1. ring opening of adsorbed cyclo[CH(O)CHCHCHCH] to CHCHCHCH(CH)O* on Mo(111): harmonic transition-state theory on optB88-vdW//rev-vdW-DF2 (remark: the same calculation in rev-vdW-DF2 missed its lab check on barriers) log10 of the forward rate constant in s⁻¹ (200 °C) 3.5, log10 of the forward rate constant in s⁻¹ (300 °C) 5.2, log10 of the forward rate constant in s⁻¹ (400 °C) 6.4, log10 of the backward rate constant in s⁻¹ (300 °C) 3.9
2. the reaction CH2C(O)CHCHCHC* → CH2C(O)CCHCHC* + H* on Rh(211): harmonic transition-state theory on rev-vdW-DF2 (remark: this method missed its lab check on barriers) log10 of the forward rate constant in s⁻¹ (200 °C) 5.4, log10 of the forward rate constant in s⁻¹ (300 °C) 6.8, log10 of the forward rate constant in s⁻¹ (400 °C) 7.8, log10 of the backward rate constant in s⁻¹ (300 °C, per site at unit coverages) 3.6
3. Ru(CH2C(CH)CH2)(CO)3* → Ru(CO)3* + CH2C(CH)CH2* on Ru(10-11): harmonic transition-state theory on optB88-vdW//rev-vdW-DF2 (remark: the same calculation in rev-vdW-DF2 missed its lab check on barriers; only an estimate, as no saddle converged) log10 of the forward rate constant in s⁻¹ (200 °C) 7.8, log10 of the forward rate constant in s⁻¹ (300 °C) 8.7, log10 of the forward rate constant in s⁻¹ (400 °C) 9.3
4. elementary step CCCCC* → CCC* + C2* on CoSi(100) with mixed Co/Si termination: harmonic transition-state theory on RPBE//rev-vdW-DF2 log10 of the forward rate constant in s⁻¹ (200 °C) 1.6, log10 of the forward rate constant in s⁻¹ (300 °C) 3.6, log10 of the forward rate constant in s⁻¹ (400 °C) 5.0, log10 of the backward rate constant in s⁻¹ (300 °C, per site at unit coverages) 3.4
5. reaction Ir(EtCp)* + O* → Ir(cyclo[C(CHCH3)CHCHCHCH])* + OH* on Ir(111): harmonic transition-state theory on RPBE//rev-vdW-DF2 log10 of the forward rate constant in s⁻¹ (200 °C, per site at unit coverages) 0.6, log10 of the forward rate constant in s⁻¹ (300 °C, per site at unit coverages) 2.7, log10 of the forward rate constant in s⁻¹ (400 °C, per site at unit coverages) 4.2, log10 of the backward rate constant in s⁻¹ (300 °C, per site at unit coverages) 10.4
6. reaction Ti(N(CH3)2)* → Ti(CH3NCH2)* + H* on Si/Ti-terminated C54-TiSi2(131) (axes a < b < c): harmonic transition-state theory on rev-vdW-DF2 (remark: this method missed its lab check on barriers; the barrier may be too low, as DFT didn't follow the whole path) log10 of the forward rate constant in s⁻¹ (200 °C) 7.7, log10 of the forward rate constant in s⁻¹ (300 °C) 8.6, log10 of the forward rate constant in s⁻¹ (400 °C) 9.2, log10 of the backward rate constant in s⁻¹ (300 °C, per site at unit coverages) 10.1
7. the reaction NO* → N* + O* on Si-terminated PtSi(011) (axes b < a < c): harmonic transition-state theory on optB88-vdW//rev-vdW-DF2 (remark: the same calculation in rev-vdW-DF2 missed its lab check on barriers) log10 of the forward rate constant in s⁻¹ (200 °C) 9.2, log10 of the forward rate constant in s⁻¹ (300 °C) 9.9, log10 of the forward rate constant in s⁻¹ (400 °C) 10.4